Calculated properties

Formula	Symmetry	Theory	Bulk modulus [GPa]	observed
WIrO4	Cmmm, #65	SevenNet-l3i5 (machine-learned potential)	204	-
ScInN2	Cm	PET-MAD-S 1.6+D3(BJ) (machine-learned potential)	201	-
Li2CaAg3	P-3m1	DFT-PBE	38	-
YLu3O6	R3	MACE-MPA-0+D3(BJ) (machine-learned potential)	157	-
Ga3Al3N2P4	Cm, #8	DFT (LDA)	104	-
Ga4AlSb5	Imm2	PET-OMat-S (machine-learned potential)	47	-
Ge9Si	R3m, #160	DFT-PBE	63	-
Pd3Pt2NiSi2Ge	Pm, #6	MACE-MPA-0 (machine-learned potential)	174	-
TiHfCN	P4/mmm, #123	DFT-PBEsol	270	-
GaAlSbAs	Pm, #6	PET-OMAD-S (machine-learned potential)	56	-
ZnCd2F2Br4	I4/mmm, #139	PET-MAD-S 1.6 (machine-learned potential)	32	-
SnSiGe2	P-4m2	PET-OMat-S (machine-learned potential)	55	-
Zn12SeSTe10	P1, #1	Stillinger-Weber (force field)	63	-
Th2Se3S3	Pm, #6	r2SCAN+D3(BJ)	32	-
Ti5C2N3	C2/m, #12	PET-OMAD-S (machine-learned potential)	263	-
InBNSb	P3m1, #156	PET-OMAD-S (machine-learned potential)	96	-
Ni4Pt2Si3	Amm2, #38	SevenNet-l3i5 (machine-learned potential)	171	-
In3GaS4	Pm, #6	PBE+D3(BJ)	31	-
CoIr	C2/m, #12	MACE-MPA-0 (machine-learned potential)	274	-
Bi3GaO6	R3, #146	SevenNet-0 (machine-learned potential)	79	-
Mg3CdHg5Zn3S12	P31m	PET-MAD-S 1.6 (machine-learned potential)	60	-
Ga3Al5Sb3As5	Cm, #8	PET-OMat-S+D3(BJ) (machine-learned potential)	62	-
MgCd3O4	Pm-3m	CHGNet 0.3.0 (machine-learned potential)	132	-
rock-salt sodium bromide	-	SevenNet-l3i5 (machine-learned potential)	19	bulk modulus 20 GPa (298 K)